Computed values

C3H12GaP in P21/m
functional: r2SCAN+rVV10
m_e* (16° from [001]): 0.58 m₀
effective mass of electrons along the crystallographic b axis: 0.73 m₀
m_n* at 16° to the bc-plane normal: 0.97 m₀

CrRh2Pd in R-3m
functional: r²SCAN
plasma frequency: 5.83 eV
RMS Fermi velocity: 4.55 ×10⁵ m/s
product of resistivity and mean free path: 7.27 ×10⁻¹⁶ Ω m²
lowest free-carrier plasma energy: 2.81 eV
largest intraband plasma frequency: 6.85 eV
ρ × λ (best axis): 5.43 ×10⁻¹⁶ Ω m²